First-principles data

yttrium silicide (Y3Si) [Pnma, #62], neutral silicon-site vacancy, 32-atom host supercell, Y-rich regime / DFT-r2SCAN / formation energy E_f 0.76 eV
MgZnHfO4 [Imma], neutral Mg-on-Hf antisite, 28-atom cell, from the pure elements / r2SCAN+D3(BJ) / formation energy E_f 7.59 eV
hexagonal delafossite ScCuO2, vanadium at the copper position, x_V = 12.5% / DFT-PBEsol (remark: doubtful: the moment doesn't fit the electron count, so bands are partly filled on this k-mesh) / net spin magnetization integrated over the cell 2.125 μ_B / largest single-site spin moment (m_max) 1.430 μ_B
intermetallic ZrTi7Au2Ag2 [I4mm, #107] / EAM (force field) (remark: doubtful: it relaxed to a cell whose proportions differ from the given one's by over 8%) / volume 18.4 Å³/atom
VNi2Al3 [P4/mmm] / DFT (LDA) / N(E) within ~0.4 eV of EF 0.519 states/eV per atom
Ge2 Si1 Sn1 [P1, #1], antimony at the germanium position (site 8 of 8), substitution level 1/16 / DFT-r2SCAN / a-axis length 4.154 Å / cell parameter along the b axis 7.246 Å / lattice parameter c 13.65 Å / average nearest-neighbor distance at the 4-coordinate dopant site 2.749 Å / lattice volume change on a per-atom basis 2.274 %
hafnium vanadium antimonide (Hf6VSb2) [P31m, #157], neutral antimony-site vacancy, 27-atom supercell / DFT-r2SCAN / N(E) within ~0.4 eV of EF 0.791 states/eV per atom
intermetallic Ti4NbAl5 [Cm, #8], cadmium at the aluminum position (next to 6 Al, 2 Nb and 4 Ti), substitution level 1/15 / r2SCAN+rVV10 (remark: doubtful: it includes the strain energy of another functional's geometry) / substitutional energy 0.96 eV
Rb4SSe [P4/mmm] / PET-OMat-S+D3(BJ) (machine-learned potential) / volume 40.3 Å³/atom
tantalum iridium aluminum antimonide (Ta2Ir2AlSb) [I-42d, #122], (110)-oriented surface, film 6.4 angstroms in thickness / r2SCAN+D3(BJ)-ATM / surface formation energy 2.56 J/m²
intermetallic Ti2Nb5Mo(100) surface [I4/mmm, #139], film 6.8 angstroms in thickness / r2SCAN+D3(BJ)-ATM / work function φ 4.66 eV
intermetallic Ta7Nb5Cr4 [P-43m, #215] / r2SCAN-L (remark: doubtful: it includes the strain energy of another functional's geometry) / formation energy from the elements 0.10 eV/atom
Bi1 Sc4 Se1 Te2 [P2/m, #10], neutral antisite bismuth on the scandium sublattice (next to 2 Bi, 1 Se and 3 Te), 32-atom supercell / DFT-r2SCAN / N(E) within ~0.4 eV of EF 0.531 states/eV per atom
C1 Ge10 Si1 Sn4 [P1, #1] / DFT (LDA) / formation energy from the elements 0.18 eV/atom
intermetallic Au4InGa2(10-11) surface [R-3m, #166], film 3.6 angstroms in thickness / r2SCAN+SOC / work function φ 4.52 eV
intermetallic PdNiIn2Bi [P3m1, #156], neutral antisite indium on the palladium sublattice, 30-atom cell, μi = μi(pure element) / DFT-r2SCAN / formation energy E_f 1.92 eV
As6 Ga1 In6 N1 [Cm, #8] / DFT-r2SCAN / calculated HOMO-LUMO gap 0.000 eV
iron germanide (Fe3Ge) [Fm-3m, #225], cobalt at the iron position (next to 4 Fe and 4 Ge), substitution level 1/24 / DFT-PBEsol / substitutional energy -0.16 eV
Hg1 S1 Te1 Zn1 [P-4m2, #115], arsenic at the tellurium position (next to 4 Hg), substitution level 1/8 / PBEsol0 / calculated HOMO-LUMO gap 0.000 eV / largest single-site spin moment (m_max) 0.243 μ_B
NaAlSe2 [C2/m], (001) surface, 5.6 Å film / DFT-HSE06 / calculated band gap 3.27 eV
NaSr3RuO6 [R-3c], Fe substituting for Ru, 1 in 4 / DFT-HSE06 (remark: not the ground state) / calculated largest energy gap near the Fermi level 2.614 eV / calculated HOMO-LUMO gap 2.614 eV / net spin magnetization integrated over the cell 12 μ_B / largest single-site spin moment (m_max) 2.901 μ_B
At8 Cd3 Sn1 [Pm, #6] / rVV10 / effective mass of electrons 0.21 m_e
lithium nickel phosphide (LiNi2P2) [I4/mmm, #139] / WC / N(E) within ~0.4 eV of EF 0.507 states/eV per atom
CoNi5Cu4 [P4/mmm], (110) surface, 5.2 Å film / DFT-HSE06 (remark: doubtful: it includes the strain energy of another functional's geometry) / surface formation energy 1.10 J/m²
intermetallic Zr2PtNi2(100) surface [P4/mbm, #127], film 10.3 angstroms in thickness / DFT-PBEsol / calculated band gap 0.00 eV
rhombohedral BiFeO3 [R3c, #161], copper at the iron position, substitution level 1/8 / DFT-HSE06 / calculated largest energy gap near the Fermi level 2.078 eV / calculated HOMO-LUMO gap 2.078 eV / net spin magnetization integrated over the cell 3 μ_B / largest single-site spin moment (m_max) 4.064 μ_B
L12 NbRu3 [Pm-3m, #221], platinum at the ruthenium position, substitution level 1/24 / DFT-HSE06 / substitutional energy -1.27 eV
Br1 Ca1 I2 K1(010) surface [P21/m, #11], film 9.1 angstroms in thickness / DFT (LDA) (remark: doubtful: it includes the strain energy of another functional's geometry) / surface formation energy 0.30 J/m²
intermetallic Ca4Zn2Al [R-3m, #166], silicon at the aluminum position, substitution level 1/4 / DFT-PBEsol / N(E) within ~0.4 eV of EF 0.682 states/eV per atom
intermetallic Mg4Sc5Au [P4/mmm, #123], neutral gold-site vacancy, 40-atom cell, μi = μi(pure element) / DFT-HSE06 (remark: doubtful: it includes the strain energy of another functional's geometry) / formation energy E_f 2.68 eV
intermetallic Sc2Ni2In(100) surface [P4/mbm, #127], film 3.5 angstroms in thickness / DFT-r2SCAN / average distance from each atom to its closest neighbor 2.482 Å / slab thickness d between the centres of the outermost atoms 2.389 Å / smallest interatomic separation 2.463 Å
intermetallic Nb2Pt3 [C2/m, #12], iron at the platinum position (next to 8 Nb and 4 Pt), substitution level 1/21 / DFT-r2SCAN / substitutional energy 2.26 eV